First-principles data

* AcOH in R-3m, P-on-O substitution (PO), on 1 of 8 sublattice sites: DFT (r2SCAN) net μ$_{spin}$ per cell 1 Bohr magnetons, maximum local spin moment 0.498 Bohr magnetons
* CaAgRhH$_6$ in F-43m, Na-on-Ca substitution (NaCa), on 1 of 8 sublattice sites: MACE-MPA-0 (machine-learned potential) substitution energy 2.2 eV
* SiP$_2$ (silicon diphosphide), Ge-on-P substitution (GeP) (site 2 of 4) in a sheet, on 1 of 32 sublattice sites: DFT-LDA net μ$_{spin}$ per cell 0.995 Bohr magnetons, maximum local spin moment 0.299 Bohr magnetons
* FeCo$_8$Ni$_3$ in P-31m: PET-OMat-S (machine-learned potential) mean atomic volume 11 Å3/atom
* Ag$_2$CdGeS$_4$(100) surface in I-42m, film 13.9 angstroms in thickness: DFT (r2SCAN) EA 5.3 eV
* MgYRh in Pnma, Al-on-Mg substitution (AlMg), on 1 of 8 sublattice sites: hybrid DFT (HSE06) substitution energy -0.8 eV
* Cs$_4$CdFeF$_8$ in Cmmm: DFT-LDA calculated VBM–CBM gap 0.0 eV
* W$_2$Mo$_3$(110) surface in I4/mmm, film 6.7 angstroms in thickness: r²SCAN+SOC γ$_{surf}$ 3.3 J/m2
* AgAu$_2$InSb$_2$ in P-4m2, neutral Au vacancy (VAu), 24-atom simulation cell: GAM average DOS within approximately ±0.4 eV of the Fermi level 0.403 states/eV per atom
* In$_8$PAs$_6$Sb in Cm, neutral As vacancy (VAs) (site 4 of 6), vs. pure elements, 32 atoms/cell: r²SCAN+D4 (remark: doubtful: it includes the strain energy of another functional's geometry) formation enthalpy 2.6 eV
* ZnN$_2$H$_4$Te in P2$_1$: DSH calculated width of the largest electronic gap close to E$_F$ 3.974 eV, calculated ε(lowest unoccupied) − ε(highest occupied) 3.974 eV
* MgCu$_2$SiTe$_3$S in Pc: MACE-MPA-0 (machine-learned potential) G$_{VRH}$ 18.24 GPa, VRH Young's modulus 48.77 GPa, max. Γ phonon freq. (computed cell) 390.9 cm⁻¹, mixing enthalpy with respect to Pmn21 MgCu$_2$SiS$_4$ and Pmn21 MgCu$_2$SiTe$_4$ 23.13 meV atom⁻¹, VRH Poisson's ratio 0.337, aggregate compressional wave velocity V$_P$ 3.966 km/s
* K2VFCl4 in P4/mmm, neutral F vacancy, 32-atom cell, from the pure elements: SOGGA (remark: doubtful: it includes the strain energy of another functional's geometry) formation enthalpy 5.0 eV
* Fe3Ir8 in C2/m: DFT (r2SCAN) magnetization M 0.9 μB/atom
* Fr$_2$Na$_3$I$_5$ in C2/m: HSE03 calculated lowest direct band-gap energy E$_{dir}$ 4.202 eV, hole effective mass (harmonic mean over directions) 0.996 m_e
* Sr2TiAlO6 in Fm-3m, neutral V_O center, 40-atom cell: DFT (PBEsol) average DOS within approximately ±0.4 eV of the Fermi level 0.332 states/eV per atom